DFT results

aqueous [Ni(C3H4N2)2(OH)(H2O)3]⁺, octahedral, triplet, ligand bound by 2 ring N, protonated at ring N ×2; ligand, in any protonation state: imidazole
functional: ωB97M-V/SMD//B3LYP-D4 with no outer waters
lowest Wiberg bond order from Ni to the ligand's ring N: 0.21
highest Wiberg bond order from Ni to the ligand's ring N: 0.23
Wiberg index for the nickel–hydroxide bond: 0.24
lowest Ni–OH2 Wiberg bond index: 0.12
maximum Ni–OH₂ Wiberg bond index: 0.14